Task: estimate the PET-OMat-S (machine-learned potential) result for a (100)-oriented surface of PtCoGeSi (P2₁, #4) (t_film = 9.6 Å).
Answer: surface energy σ 0.65 J/m²

Q: What does MACE-MPA-0 (machine-learned potential) give for a (010)-oriented surface of α-bismuth sesquioxide (t_film = 8.1 Å)?
A: The surface energy σ is 0.30 J/m².

Q: What does PET-OMat-S (machine-learned potential) give for a (110)-oriented surface of CoVSi (F4̄3m, #216) (t_film = 7.6 Å)?
A: The surface energy σ is 2.52 J/m².

Task: estimate the DFT-PBE result for the (001) surface of TiSiGe (P2/c) (6.0 Å film) (remark: doubtful: it includes the strain energy of another functional's geometry).
Answer: surface energy σ 1.65 J/m²

Q: What does DFT-PBEsol give for the (11-20) surface of B2NP (R3m) (5.8 Å film)?
A: The surface energy σ is 0.21 J/m².

Q: What does EAM (force field) give for the (001) surface of CoFe (Imma) (11.9 Å film)?
A: The surface energy σ is 1.77 J/m².

Q: What does PET-OMat-S+D3(BJ) (machine-learned potential) give for a (010)-oriented surface of GaIn₂As₂Sb (Cm, #8) (t_film = 6.4 Å)?
A: The surface energy σ is 0.63 J/m².

Q: What does DFT-PBE give for a (010)-oriented surface of GeSiO₄ (Pmn2₁, #31) (t_film = 17.3 Å) (remark: doubtful: it includes the strain energy of another functional's geometry)?
A: The surface energy σ is 0.59 J/m².

Q: What does DFT-r2SCAN give for the (100) surface of SiO2 (I41/amd) (3.5 Å film)?
A: The surface energy σ is 1.05 J/m².
Experimentally, SiO2 (amorphous, fused silica) has a mean surface energy of 0.3 J/m² (approximate, solid-vapour).

Task: estimate the PBEsol+D3(BJ) result for a (100)-oriented surface of MgHg₂SeTe₂ (I4̄m2, #119) (t_film = 4.6 Å) (remark: doubtful: it includes the strain energy of another functional's geometry).
Answer: surface energy σ 0.37 J/m²

Q: What does PET-OMAD-S (machine-learned potential) give for a (112̄0)-oriented surface of NbHfCN (R3m, #160) (t_film = 6.4 Å)?
A: The surface energy σ is 3.09 J/m².

Q: What does SevenNet-l3i5 (machine-learned potential) give for the (001) surface of Mn2SiGe (P21) (9.2 Å film)?
A: The surface energy σ is 1.67 J/m².

Q: What does DFT-PBEsol give for a (001)-oriented surface of elemental sulfur (Pm3̄m, #221) (t_film = 15.2 Å) (remark: doubtful: the cells may differ in a second way, such as a distortion that only some of them made, so their differences needn't come from the stated change)?
A: The surface energy σ is 0.15 J/m².

Task: estimate the PET-OMat-S (machine-learned potential) result for a (110)-oriented surface of Al₄CuAu (Cmme, #67) (t_film = 6.6 Å).
Answer: surface energy σ 0.84 J/m²

Task: estimate the DFT-PBEsol result for a (010)-oriented surface of WTi (Cmmm, #65) (t_film = 6.8 Å).
Answer: surface energy σ 2.71 J/m²

Q: What does DFT-r2SCAN give for the (11-20) surface of GaAlNAs (P3m1) (3.6 Å film)?
A: The surface energy σ is 0.13 J/m².

Q: What does LDA (VWN) give for the (010) surface of TiSi (Cmmm) (6.2 Å film) (remark: doubtful: it includes the strain energy of another functional's geometry)?
A: The surface energy σ is 1.46 J/m².

Task: estimate the DFT-PBE result for a (110)-oriented surface of indium monophosphide (t_film = 4.2 Å) (remark: doubtful: it includes the strain energy of another functional's geometry).
Answer: surface energy σ 0.47 J/m²
When the (110) surface of InP (F-43m) is measured, the surface energy is 0.86 J/m² (single crystal, (110) face, indentation bend fracture).

Task: estimate the DFT-r2SCAN result for the (110) surface of MgHgS2 (P4/mmm) (8.1 Å film).
Answer: surface energy σ 0.35 J/m²

Q: What does PET-OMAD-S (machine-learned potential) give for the (010) surface of In3Ga2As5 (Cm) (6.4 Å film)?
A: The surface energy σ is 0.57 J/m².

Task: estimate the DFT-PBE result for a (112̄0)-oriented surface of HgZnTe₂ (R3m, #160) (t_film = 9.0 Å).
Answer: surface energy σ 0.13 J/m²

Task: estimate the r²SCAN+D3(BJ)-ATM result for the (110) surface of CuZr2 (C2/m) (12.0 Å film) (remark: doubtful: it includes the strain energy of another functional's geometry).
Answer: surface energy σ 2.05 J/m²

Q: What does DFT-PBE give for the (100) surface of beta-tin-type InSb (I-4m2) (14.5 Å film)?
A: The surface energy σ is 0.34 J/m².

Task: estimate the DFT-PBEsol result for a (100)-oriented surface of VTaO₅ (Pmn2₁, #31) (t_film = 7.5 Å) (remark: doubtful: it includes the strain energy of another functional's geometry).
Answer: surface energy σ 0.51 J/m²